Computed values

PBEsol gives Ta2AlCN2 (Pm) an energy of formation of -0.56 eV/atom.

MACE-MPA-0 (machine-learned potential) gives Sc2AlN3 (scandium aluminum nitride) (P-3m1) (P3m1 configuration, 33% heteroatomic pairs) an energy of formation of -1.68 eV/atom.

PBE predicts that PbSnSSe (R3m) has an energy of formation of -0.48 eV/atom.

PBEsol gives intermetallic MnFe2Co (P3m1) an energy of formation of -0.01 eV/atom.

PW91 gives ScFeGe (scandium iron germanide) (P-62m) (remark: doubtful: it includes the strain energy of another functional's geometry) an energy of formation of -0.55 eV/atom.

LDA gives titanium orthosilicate (P2) (remark: doubtful: it includes the strain energy of another functional's geometry) an energy of formation of -3.12 eV/atom.

PBE predicts that PbZnSe2 (lead zinc selenide) (P6_3mc) (remark: doubtful: it includes the strain energy of another functional's geometry) has an energy of formation of -0.53 eV/atom.

SevenNet-0 (machine-learned potential) predicts that LaZrC4 (lanthanum zirconium carbide) (C2/m) (remark: doubtful: it relaxed to a cell whose proportions differ from the given one's by over 8%) has an energy of formation of -0.19 eV/atom.

PBEsol predicts that Co2SiWO7 (Cm) has an energy of formation of -1.69 eV/atom.

MS2 predicts that Li6NBr3 (C2/m) (remark: doubtful: it includes the strain energy of another functional's geometry) has an energy of formation of -1.15 eV/atom.

vdW-DF-cx gives Ta2Nb4AsP5 (Cm) (remark: doubtful: it includes the strain energy of another functional's geometry) an energy of formation of -0.98 eV/atom.

vdW-DF-C09 gives HfNb4C5 (hafnium niobium carbide) (R-3m) (remark: doubtful: it includes the strain energy of another functional's geometry) an energy of formation of -0.76 eV/atom.

PBE predicts that Co3MnFeSi3 (P-31m) has an energy of formation of -0.39 eV/atom.

PBE+U predicts that intermetallic GdRhAgIn3 (Pmma) has an energy of formation of -0.37 eV/atom.

PBEsol predicts that Hf3Nb2Se10 (I4/mmm) has an energy of formation of -0.71 eV/atom.

LDA gives HfZrSi2O8 (P2) (remark: doubtful: it includes the strain energy of another functional's geometry) an energy of formation of -3.31 eV/atom.